Computed values

rhombohedral CuLaNCl (space group R3m)
functional: GGA-PBE
formation enthalpy: -1.10 eV/atom

tetragonal WZrK$_2$O$_6$ (space group P4/mmm), point defect $\mathrm{Ge_{Zr}}$, 1 in 4
functional: GGA-PBEsol
remark: doubtful
density of states within about 0.4 eV of the Fermi energy: 0.078 states/eV per atom

WTi4C5 (space group R-3m)
functional: r²SCAN
density of states within about 0.4 eV of the Fermi energy: 0.228 states/eV per atom

vanadium aluminum carbide MAX phase (space group P6$_3$/mmc), neutral point defect $\mathrm{C_{Al}}$, 32-atom cell, from the pure elements
functional: r²SCAN
E$_{form}$: 4.48 eV

rock-salt MgS (space group Fm-3m), neutral S interstitial, 32-atom cell
functional: r²SCAN
greatest distance moved by any host atom: 0.964 Å

wolframite-type scandium niobate, (001) facet, 10.1 Å film
functional: MACE-MPA-0 (machine-learned potential)
surface energy per unit area: 1.10 J/m2

rhombohedral TaScBa$_2$S$_6$ (space group R$\bar{3}$), (11$\bar{2}$0) facet, 10.6 Å film
functional: GGA-PBE
surface energy per unit area: 0.44 J/m2

tetragonal Sc$_2$S$_2$Se (space group I$\bar{4}$m2), (100) facet, 7.5 Å film
functional: r²SCAN+D3(BJ)
conduction band minimum below the vacuum level: 5.11 eV